[rev-vdW-DF2] SiH3CH3 on a tetragonal MoSi2(110) surface terminated by both Mo and Si atoms: shortest adsorbate-surface Si-Si bond length = 2.50 angstrom, minimum bond length from adsorbed-species silicon to surface molybdenum = 2.87 angstrom, minimum bond length from adsorbed-species hydrogen to surface molybdenum = 1.82 angstrom, d_C–H of the adsorbed species = 1.10 angstrom, d_C–Si of the adsorbed species = 1.89 angstrom, r_max(Si–H), adsorbate-internal bonds = 1.89 angstrom
[rev-vdW-DF2] SiH3 on Si-terminated CoSi2(111) with 3.4 acac nm⁻² preadsorbed, 1.49 nm² cell, acac: acetylacetonate (remark: the surface itself rearranges; the layer rearranges into a higher form than its reference, and a lower one may exist; the layer has a lower arrangement that the search missed): shortest adsorbate-surface Si-Si bond length = 2.28 angstrom, minimum bond length from adsorbed-species silicon to surface cobalt = 2.35 angstrom, minimum bond length from adsorbed-species hydrogen to surface cobalt = 1.57 angstrom, r_max(Si–H), adsorbate-internal bonds = 1.74 angstrom